gaseous Si(NH2)(NMe2) (name: amido(dimethylamido)silicon) was studied in binary-encounter-Bethe (BEB) theory on G0W0 levels//ωB97X-D3(BJ) (remark: not checked against measurements), where its ⟨σ_ion v⟩ for Maxwellian electrons at kT_e = 2 eV equals 7e-16 m³/s, its ⟨σ_ion v⟩ for Maxwellian electrons at kT_e = 3 eV equals 4.5e-15 m³/s, its ⟨σ_ion v⟩ for Maxwellian electrons at kT_e = 5 eV equals 2.5e-14 m³/s and its ⟨σ_ion v⟩ for Maxwellian electrons at kT_e = 10 eV equals 1.1e-13 m³/s.